Computed values

We ran r2SCAN+rVV10 on tetrakis(dimethylamido)molybdenum adsorbed on a full inhibitor layer of acetic acid (bound by AcOH → C2H3O2* + ½ H2; 5.6 per nm²), less one molecule per cell, on bare TiN(100) surface (1.78 nm² periodic slab model) (remark: its electronic state is in doubt) and found that its shortest H–Ti distance between the molecule and the surface (H in the molecule, Ti in the surface) is 2.44 Å, its Δz of the precursor's Mo from the undisturbed layer's top heavy atom, positive above it is 1.7 Å and its net Bader charge on the adsorbed molecule is 0.21 e.